Compound, Space group, System, Functional, Remark, Result, observed
Mg5Ag6Pb, C2/m, -, PBEsol, -, density of states within about 0.4 eV of the Fermi energy 0.274 states/eV per atom, -
Y2Zn5Si, No. 11, "Al-for-Zn substitution (Al_{Zn}) (3-fold site), sublattice concentration 1/20", PBEsol, -, substitutional energy -0.18 eV, -
HfRuCo2B, No. 10, "Ir-for-Ru substitution (Ir_{Ru}), sublattice concentration 1/6", vdW-DF2, doubtful: it includes the strain energy of another functional's geometry, substitutional energy -0.25 eV, -
Cd3S2Se, No. 15, -, HSE06, -, computed energy band gap 0.74 eV, -
Tl2PtCl4Br2, No. 139, -, DD-PBE0, -, computed largest gap near EF 2.854 eV; computed energy gap between occupied and unoccupied states 2.854 eV, -
zinc blende CdSe, -, "Bi-for-Cd substitution (Bi_{Cd}), sublattice concentration 1/16", HSE06, -, computed largest gap near EF 1.512 eV; computed energy gap between occupied and unoccupied states 0.000 eV, "undoped CdSe (zincblende, F-43m): band gap 1.7 eV (300 K)"
LiBaInCl6, No. 149, "(11-20) slab, 6.6 Å thick film", r2SCAN, -, computed direct band gap 3.760 eV, -
InScN2, Pmc21, "neutral In-on-Sc antisite, 32-atom cell, from the pure elements", PBEsol, -, defect formation energy 3.55 eV, -